First-principles data

ωB97M-V/SMD//B3LYP-D4 run on aqueous cleavage of the Hf-O bond in Hf(OH)3-OTi(OH)3 (cluster model of doped or mixed HfO2) by HF2⁻, plus 3 explicit H2O, etchant conc. 1 M, route beginning with attachment of the incoming group to the metal (remark: this method missed its lab check; includes the metal's uptake of water; the metal may hold too few waters; forms with a further bridge, which can be much lower, were left out) finished: Gibbs energy of the reactant complex relative to the separated reactants (25 °C) = -60.8 kJ/mol, Gibbs energy of the first transition state relative to the separated reactants (Hf-F forms, 25 °C) = -21.4 kJ/mol, Gibbs energy of the second transition state relative to the separated reactants (Hf-F forms, 25 °C) = -64.7 kJ/mol, Gibbs energy of the third transition state relative to the separated reactants (2 H transfers, 25 °C) = -79.7 kJ/mol
LC-ωPBE-D3(BJ)/SMD//B3LYP-D4 run on Si–C bond-breaking reaction between H2O and the organosilicate low-k model compound Si(OH)3-CH3 in the aqueous phase, no additional explicit H2O molecules, 1 mol/L etchant, direct route without an adduct (remark: this method missed its lab check) finished: Gibbs energy of the reactant complex relative to the separated reactants (25 °C) = 10.2 kJ/mol, Gibbs energy of the transition state relative to the separated reactants (Si-O forms, Si-C breaks and H transfer, 25 °C) = 210.3 kJ/mol, Gibbs energy of the product complex relative to the separated reactants (25 °C) = -72.3 kJ/mol
r2SCAN-D4/SMD//B3LYP-D4 run on the aqueous cleavage of the Si-N bond of Si(CH3)(NH2)2-NHSiH3 (a cluster model of SiCN) by HF2⁻ with NH4⁺, 3 further explicit waters, etchant at 1 mol/L, its parts already together, associative path (remark: this method missed its lab check) finished: Gibbs energy of the reactant complex relative to the separated reactants (25 °C) = -1.4 kJ/mol, Gibbs energy of the first transition state relative to the separated reactants (Si-F forms, 25 °C) = 18.6 kJ/mol, Gibbs energy of the first intermediate relative to the separated reactants (adduct, 25 °C) = -35.9 kJ/mol, Gibbs energy of the second transition state relative to the separated reactants (H transfer, 25 °C) = -28.5 kJ/mol, Gibbs energy of the second intermediate relative to the separated reactants (adduct, 25 °C) = -29.0 kJ/mol, Gibbs energy of the third transition state relative to the separated reactants (Si-F forms, 25 °C) = -6.2 kJ/mol
r2SCAN-D4/SMD//B3LYP-D4 run on Ge–Ge bond-breaking reaction of NH4⁺/HF2⁻ with GeH(OH)2-GeH3, a cluster model for germanium, in water, associative route in 1 M pre-associated etchant with 3 extra explicit solvent waters (remark: this method missed its lab check) finished: Gibbs energy of the reactant complex relative to the separated reactants (25 °C) = 9.9 kJ/mol, Gibbs energy of the first transition state relative to the separated reactants (Ge-F forms, 25 °C) = 40.6 kJ/mol, Gibbs energy of the first intermediate relative to the separated reactants (adduct, 25 °C) = 35.4 kJ/mol, Gibbs energy of the second transition state relative to the separated reactants (Ge-Ge breaks, 25 °C) = 127.5 kJ/mol, Gibbs energy of the second intermediate relative to the separated reactants (with the bond broken and a new group on the center, 25 °C) = 110.4 kJ/mol, Gibbs energy of the third transition state relative to the separated reactants (H transfer, 25 °C) = 107.8 kJ/mol
LC-ωPBE-D3(BJ)/SMD//B3LYP-D4 run on aqueous cleavage of the Si-O bond of SiF-O at a corner of the cube Si8O12, whose other corners bear H (a cluster model of SiO2) by water (helped by H3PO4), 1 M etchant, 3 more waters treated explicitly, associative channel (remark: this method missed its lab check) finished: Gibbs energy of the reactant complex relative to the separated reactants (25 °C) = 19.2 kJ/mol, Gibbs energy of the first transition state relative to the separated reactants (Si-O forms and H transfer, 25 °C) = 67.9 kJ/mol, Gibbs energy of the intermediate relative to the separated reactants (adduct, 25 °C) = 63.2 kJ/mol, Gibbs energy of the second transition state relative to the separated reactants (Si-O breaks and 2 H transfers, 25 °C) = 67.4 kJ/mol, Gibbs energy of the product complex relative to the separated reactants (25 °C) = 21.5 kJ/mol
ωB97M-V/SMD//B3LYP-D4 run on the aqueous cleavage of the Ge-O bond of Ge(OH)3-OSiH3 (a cluster model of SiGe's oxide) by water, 1 further explicit water, in pure water, associative path (remark: this method missed its lab check) finished: Gibbs energy of the reactant complex relative to the separated reactants (25 °C) = 16.6 kJ/mol, Gibbs energy of the intermediate relative to the separated reactants (adduct, 25 °C) = 30.4 kJ/mol, Gibbs energy of the second transition state relative to the separated reactants (Ge-O breaks and 2 H transfers, 25 °C) = 79.1 kJ/mol, Gibbs energy of the product complex relative to the separated reactants (25 °C) = 27.2 kJ/mol
ωB97M-V/C-PCM//B3LYP-D4 run on oxidation of a model Si(100) site by H2SO5 in water (Si-Si bond of Si(OH)2-Si, edge of a Si10 cage with H caps), +3 explicit H2O, [preassociated etchant] = 1 M, stepwise oxidation (remark: this method missed its lab check) finished: Gibbs energy of the reactant complex relative to the separated reactants (25 °C) = 15.5 kJ/mol, Gibbs energy of the first transition state relative to the separated reactants (Si-O forms and H transfer, 25 °C) = 77.2 kJ/mol, Gibbs energy of the intermediate relative to the separated reactants (adduct, 25 °C) = 49.7 kJ/mol, Gibbs energy of the second transition state relative to the separated reactants (Si-O forms, Si-Si breaks, O-O breaks and 2 H transfers, 25 °C) = 86.5 kJ/mol, Gibbs energy of the product complex relative to the separated reactants (25 °C) = -510.5 kJ/mol
PBE0-D3(BJ)/SMD//B3LYP-D4 run on aqueous reaction Si(NHSiH3)(NH2)2-NHSiH3 + H3PO4 + H3O⁺ (Si–N cleavage, silicon nitride cluster model), associative route in 1 M pre-associated etchant with 3 extra explicit solvent waters (remark: this method missed its lab check) finished: Gibbs energy of the reactant complex relative to the separated reactants (25 °C) = -33.2 kJ/mol, Gibbs energy of the first transition state relative to the separated reactants (Si-O forms, 25 °C) = -13.4 kJ/mol, Gibbs energy of the first intermediate relative to the separated reactants (adduct, 25 °C) = -85.6 kJ/mol, Gibbs energy of the second transition state relative to the separated reactants (H transfer, 25 °C) = -61.5 kJ/mol, Gibbs energy of the second intermediate relative to the separated reactants (adduct, 25 °C) = -71.3 kJ/mol, Gibbs energy of the third transition state relative to the separated reactants (H transfer, 25 °C) = -54.8 kJ/mol
ωB97M-V/SMD//B3LYP-D4 run on Si-H scission by HF (aq., SiH(SiH3)2-H cluster for Si), 1 M etchant, 4 more waters treated explicitly, associative channel (remark: this method missed its lab check) finished: Gibbs energy of the reactant complex relative to the separated reactants (25 °C) = 31.1 kJ/mol, Gibbs energy of the intermediate relative to the separated reactants (adduct, 25 °C) = 76.2 kJ/mol, Gibbs energy of the second transition state relative to the separated reactants (Si-H breaks and 2 H transfers, 25 °C) = 87.4 kJ/mol, Gibbs energy of the product complex relative to the separated reactants (25 °C) = -29.2 kJ/mol
ωB97M-V/C-PCM//B3LYP-D4 run on aqueous cleavage of the Si-N bond of the silicon oxynitride cluster model Si(OSiH3)2(NH2)-NHSiH3 by HF with HCl, associative route in 1 M pre-associated etchant with 3 extra explicit solvent waters (remark: this method missed its lab check) finished: Gibbs energy of the reactant complex relative to the separated reactants (25 °C) = -24.9 kJ/mol, Gibbs energy of the first transition state relative to the separated reactants (Si-F forms and H transfer, 25 °C) = -6.0 kJ/mol, Gibbs energy of the first intermediate relative to the separated reactants (adduct, 25 °C) = -34.8 kJ/mol, Gibbs energy of the second transition state relative to the separated reactants (H transfer, 25 °C) = -41.4 kJ/mol, Gibbs energy of the second intermediate relative to the separated reactants (adduct, 25 °C) = -61.4 kJ/mol, Gibbs energy of the third transition state relative to the separated reactants (Si-O forms, 25 °C) = -48.1 kJ/mol
ωB97M-V/SMD//B3LYP-D4 run on the aqueous cleavage of the Si-N bond of Si(NH2)(OH)2-NHSiH3 (a cluster model of silicon nitride) by H2PO4⁻, 3 further explicit waters, etchant at 1 mol/L, associative path (remark: this method missed its lab check) finished: Gibbs energy of the reactant complex relative to the separated reactants (25 °C) = 4.3 kJ/mol, Gibbs energy of the first transition state relative to the separated reactants (Si-O forms, 25 °C) = 22.3 kJ/mol, Gibbs energy of the first intermediate relative to the separated reactants (adduct, 25 °C) = -29.8 kJ/mol, Gibbs energy of the second transition state relative to the separated reactants (H transfer, 25 °C) = 5.3 kJ/mol, Gibbs energy of the second intermediate relative to the separated reactants (adduct, 25 °C) = -3.3 kJ/mol, Gibbs energy of the third transition state relative to the separated reactants (Si-N breaks, 25 °C) = 9.3 kJ/mol
PBE0-D3(BJ)/SMD//B3LYP-D4 run on H3PO4-mediated Si–Ge bond hydrolysis in SiH2(OH)–GeH3 (SiGe cluster model) in water, adduct-free direct pathway, 1 M etchant, 3 added explicit waters (remark: this method missed its lab check) finished: Gibbs energy of the reactant complex relative to the separated reactants (25 °C) = 13.6 kJ/mol, Gibbs energy of the first transition state relative to the separated reactants (Si-O forms, Si-Ge breaks and 2 H transfers, 25 °C) = 97.0 kJ/mol, Gibbs energy of the intermediate relative to the separated reactants (with the bond broken and a new group on the center, 25 °C) = 69.4 kJ/mol, Gibbs energy of the product complex relative to the separated reactants (25 °C) = -53.6 kJ/mol